Compound & Space group & System & Theory & Remark & Result \\
\hline
CuAl2 & I4/mcm & C16 structure, in tension along [110], other stresses relaxed & RPBE & - & true axial stress σt under 1% tensile strain 1.44 GPa; true axial stress σt under 2.5% tensile strain 3.46 GPa \\
Cu & Fm-3m & ordered alloy with Ta on 1 of 16 Cu sites, neutral Cu15Ta cell of symmetry Im-3m, in tension along [110], other stresses relaxed & GGA-PBEsol & - & true axial stress σt under 1% tensile strain 1.26 GPa; true axial stress σt under 2.5% tensile strain 2.72 GPa; true axial stress σt under 5% tensile strain 4.22 GPa; true axial stress σt under 5.6% tensile strain 4.34 GPa; true axial stress σt under 6.2% tensile strain 4.42 GPa; true axial stress σt under 7.5% tensile strain 4.31 GPa \\
scandium trialuminide & Pm-3m & L1₂ structure, uniaxial deformation normal to (100) with the transverse lattice parameters held fixed & GGA-PBEsol & - & true axial stress σt under 1.2% tensile strain 2.27 GPa; true axial stress σt under 3% tensile strain 5.39 GPa; true axial stress σt under 6% tensile strain 9.63 GPa; true axial stress σt under 9% tensile strain 12.8 GPa; true axial stress σt under 12% tensile strain 14.5 GPa \\
VC & Fm-3m & in tension along [111], other stresses relaxed & GGA-PBEsol & past the first instability in r2SCAN & true axial stress σt under 25% tensile strain 75.3 GPa; true axial stress σt under 27.5% tensile strain 78.2 GPa; true axial stress σt under 30% tensile strain 80.2 GPa; true axial stress σt under 32.5% tensile strain 81.6 GPa; true axial stress σt under 35% tensile strain 82.0 GPa; true axial stress σt under 37.5% tensile strain 80.8 GPa \\
copper iodide & F-43m & under [110] uniaxial tensile stress & r²SCAN & - & true axial stress σt under 15% tensile strain 4.60 GPa \\
magnesium fluoride & P4_2/mnm & rutile-type, pulled along [100] with all other stress components at zero & GGA-PBEsol & - & true axial stress σt under 30% tensile strain 14.7 GPa \\
titanium aluminide & P4/mmm & CuAu-type (L1_0) structure, tension along [001] under constant 2 GPa triaxial (hydrostatic) tension, other stress components relaxed, stress and strain taken from the hydrostatic reference & RPBE & past the first instability in r2SCAN & true axial stress σt under 35% tensile strain 24.3 GPa; true axial stress σt under 37.5% tensile strain 24.2 GPa; true axial stress σt under 40% tensile strain 23.9 GPa; true axial stress σt under 42.5% tensile strain 23.4 GPa \\
Ru & Fm-3m & in tension along [221], other stresses relaxed & RPBE & past the first instability in r2SCAN & true axial stress σt under 5% tensile strain 20.8 GPa; true axial stress σt under 7.5% tensile strain 28.1 GPa; true axial stress σt under 10% tensile strain 33.8 GPa; true axial stress σt under 12.5% tensile strain 37.5 GPa; true axial stress σt under 15% tensile strain 38.2 GPa; true axial stress σt under 16.2% tensile strain 37.5 GPa \\